According to DFT (r2SCAN), AuNbTi2 (P4/mmm, #123) (on the lattice of Zr2NbAu) (remark: doubtful; without LO-TO splitting) has a highest Γ-point phonon frequency of 202 cm⁻¹.
According to DFT (PBEsol), Nb5Cu (Cmmm) (on the lattice of V5Cu) (remark: without LO-TO splitting) has a highest Γ-point phonon frequency of 359 cm⁻¹.
At the rVV10 level, CsCl-type AlRh (remark: without LO-TO splitting) shows a highest Γ-point phonon frequency of 276 cm⁻¹.
At the MACE-MPA-0 (machine-learned potential) level, InZr2N (R3m, #160) (remark: without LO-TO splitting) shows a highest Γ-point phonon frequency of 428 cm⁻¹.
According to PET-OMat-S (machine-learned potential), IrAuSe2 (R-3m, #166) (remark: without LO-TO splitting) has a highest Γ-point phonon frequency of 267 cm⁻¹.
At the hybrid DFT (HSE06) level, GaZn2AuY (I-4m2, #119) (remark: without LO-TO splitting) shows a highest Γ-point phonon frequency of 245 cm⁻¹.
At the DFT (PBEsol) level, ordered Ga0.4Al0.6P0.4Sb0.6 (R3m, #160) (at 1.5 GPa) (remark: without LO-TO splitting) shows a highest Γ-point phonon frequency of 380 cm⁻¹.
At the SevenNet-0 (machine-learned potential) level, Sr3Sc2O6 (I4/mmm) (remark: without LO-TO splitting) shows a highest Γ-point phonon frequency of 639 cm⁻¹.
At the PET-OMAD-S (machine-learned potential) level, ordered Sn0.5Ge2.5Pb (Cmm2, #35) (remark: without LO-TO splitting) shows a highest Γ-point phonon frequency of 231 cm⁻¹.
At the hybrid DFT (HSE06) level, ordered ScIn0.5Ga0.5O3 (P-3m1, #164) (remark: without LO-TO splitting) shows a highest Γ-point phonon frequency of 666 cm⁻¹.
At the DFT (r2SCAN) level, FeSi-type RuGe (-2% uniaxial strain along [001]) (remark: without LO-TO splitting) shows a highest Γ-point phonon frequency of 302 cm⁻¹.
According to DFT (PBEsol), In4BP2As3 (R3m) (remark: without LO-TO splitting) has a highest Γ-point phonon frequency of 608 cm⁻¹.
At the r2SCAN+D4 level, CdZn2S2Se (Imm2) (remark: without LO-TO splitting) shows a highest Γ-point phonon frequency of 318 cm⁻¹.
According to hybrid DFT (HSE06), TaCr2N (Cmmm) (remark: without LO-TO splitting) has a highest Γ-point phonon frequency of 634 cm⁻¹.
At the DFT (PBEsol) level, ordered Cd0.6Hg0.4S (R3m, #160) (-3% uniaxial strain along [0001], other dimensions held) (remark: without LO-TO splitting) shows a highest Γ-point phonon frequency of 303 cm⁻¹.
At the DFT (r2SCAN) level, IrNbTaTi (F-43m, #216) (-0.5% biaxial strain in the (001) plane) (remark: without LO-TO splitting) shows a highest Γ-point phonon frequency of 262 cm⁻¹.
At the hybrid DFT (HSE06) level, CuAgF6 (R-3, #148) (+2.4% biaxial strain in the (11-20) plane) (remark: without LO-TO splitting) shows a highest Γ-point phonon frequency of 548 cm⁻¹.
According to DFT (r2SCAN), SnPdSb2 (Cmmm, #65) (remark: without LO-TO splitting) has a highest Γ-point phonon frequency of 177 cm⁻¹.
According to DFT (PBEsol), Cu4YMg3 (P4/mmm, #123) (remark: without LO-TO splitting) has a highest Γ-point phonon frequency of 278 cm⁻¹.
According to r2SCAN+D3(BJ), GaBrI2 (P-1) (at 8 GPa) (remark: without LO-TO splitting) has a highest Γ-point phonon frequency of 300 cm⁻¹.
According to DFT (r2SCAN), Si2CN4 (Aea2, #41) (-2.4% uniaxial strain along [100]) (remark: without LO-TO splitting) has a highest Γ-point phonon frequency of 2334 cm⁻¹.
According to DFT (r2SCAN), InAgCu3 (Cm, #8) (remark: without LO-TO splitting) has a highest Γ-point phonon frequency of 196 cm⁻¹.
According to hybrid DFT (HSE06), 2H-AuAlO2 (P63/mmc) (remark: without LO-TO splitting) has a highest Γ-point phonon frequency of 813 cm⁻¹.
At the DFT (PBEsol) level, Ge4C (R3m, #160) (+1% biaxial strain in the (0001) plane) (remark: without LO-TO splitting) shows a highest Γ-point phonon frequency of 631 cm⁻¹.
According to DFT (PBEsol), Y5Si (C2/m) (remark: without LO-TO splitting) has a highest Γ-point phonon frequency of 340 cm⁻¹.
At the hybrid DFT (HSE06) level, ordered In0.25Al0.75As0.5Sb0.25P0.25 (Pm, #6) (remark: without LO-TO splitting) shows a highest Γ-point phonon frequency of 385 cm⁻¹.
At the hybrid DFT (HSE06) level, ordered SrSe0.25Te0.75 (Cmmm, #65) (remark: without LO-TO splitting) shows a highest Γ-point phonon frequency of 158 cm⁻¹.
At the DFT (r2SCAN) level, TaTl3Se4 (I-43m, #217) (remark: without LO-TO splitting) shows a highest Γ-point phonon frequency of 273 cm⁻¹.
At the DFT (PBEsol) level, YNaO2 (I41/amd, #141) (remark: without LO-TO splitting) shows a highest Γ-point phonon frequency of 417 cm⁻¹.
At the hybrid DFT (HSE06) level, Ta2SiC (Immm, #71) (remark: without LO-TO splitting) shows a highest Γ-point phonon frequency of 779 cm⁻¹.
According to hybrid DFT (HSE06), Zn4MoZr (F-43m, #216) (+1% biaxial strain in the (111) plane) (remark: without LO-TO splitting) has a highest Γ-point phonon frequency of 315 cm⁻¹.
According to DFT (r2SCAN), In4NAs2Sb (I-42m) (at 0.5 GPa) (remark: without LO-TO splitting) has a highest Γ-point phonon frequency of 480 cm⁻¹.